cyclo-CH2CH2CH2CH2CH_ads at the Mo(111) surface; rev-vdW-DF2; shortest bond from adsorbate C to surface Mo: 2.26 Å; shortest bond from adsorbate H to surface Mo: 2.03 Å; longest C-C bond length within the adsorbate: 1.54 Å; C-H bond length within the adsorbate: 1.17 Å